Computed values

When MoF6 adsorbate on a distorted, bare cubic TaN(100) slab (adsorbed without dissociation, 0.65/nm²) is calculated with RPA@PBEsol//r2SCAN+rVV10 (remark: not checked against measurements; the thin slab distorts; the surface is metastable, as it has a lower form; at best metastable, as a reacted form is lower in r2SCAN+rVV10), the E_ads (negative for stable adsorption) is -5.77 eV.
When a C atom (bonded to H and 2 C; one of 3 alike) of intact adsorbed pyridine on adsorbate-free (111) surface of CoSi2 with Si/Co/Si as its top three atomic layers (adsorption density 0.91 nm⁻²) is calculated with r2SCAN+rVV10, the carbon–hydrogen bond length is 1.08 angstrom, the length of the shortest carbon–carbon bond is 1.38 angstrom, the length of the longest carbon–carbon bond is 1.39 angstrom and the z − z(top heavy atom of the adsorbate-free surface) is 4.0 angstrom.
When SrSnO3 with the perovskite structure (single-domain (001) film, 0% biaxial epitaxial strain, Pnma, apc ≤ bpc, at 0 K and constant strain) is calculated with r2SCAN+rVV10 with PBEsol's Born charges and ε∞ (remark: not checked against measurements), the out-of-plane dielectric constant between fields of ±1 MV/cm is 15.8, the induced out-of-plane polarisation at a field of 1 MV/cm is 1.31 μC/cm² and the out-of-plane Wst at 1 MV/cm is 0.65 J/cm³.
We ran RPBE//rev-vdW-DF2 on SiCl2(CH3)2(ads) on Ni(111) (remark: the same calculation in rev-vdW-DF2 missed its lab check) and found that its adsorption energy (negative values indicate binding) is 0.35 eV and its energy of formation from CH4(g), SiH4(g), HCl(g) and H2(g) is -0.66 eV.
When the gas-phase reaction InF(OH)2 → InF(OH) + OH is calculated with PBE0-D3(BJ), the reactant In-O distance to the leaving group is 1.958 angstrom, the Wiberg-Mayer bond order to the leaving group (total) is 0.85, the relaxed bond force constant k_relaxed for the bond that dissociates is 329 N/m, the total Bader charge of the departing ligand in the reactant complex is -0.58 e and the electronic dissociation energy to unrelaxed fragments is 343 kJ/mol.
When dimethylbis(methylcyclopentadienyl)hafnium adsorbed on hydroxylated (-111) surface of monoclinic ZrO2, with 4.5 bridging OH groups per nm² (A = 1.33 nm² per cell) is calculated with r2SCAN+rVV10, the Δμz of the cell on adsorption, with z along the outward normal and positive meaning positive end outward is -0.01 e Å, the zero-point correction to the adsorption energy, ΔE_ZPE is 0.02 eV and the entropy change on adsorption (harmonic approximation, 250 °C, 1 bar) is -191 J/(mol K).
When the reaction AlBr2(a) → AlBr(a) + Br(a) on Al-terminated γ-TiAl(110) is calculated with r2SCAN+rVV10//rev-vdW-DF2 (remark: this method puts whole depositions too far uphill; the slab's lower magnetic state isn't used), the reaction energy at infinite separation of the adsorbed species is 0.24 eV.
We ran RPBE on r2SCAN geometries on Rh on Ru's site at the coherent twin boundary on (10-11) in Ru (P63/mmc) (remark: not checked against measurements) and found that its E_seg at the tighter in-plane site of the fault, negative for binding is -0.022 eV and its E_seg at the most stable site near the fault, negative for binding is -0.031 eV.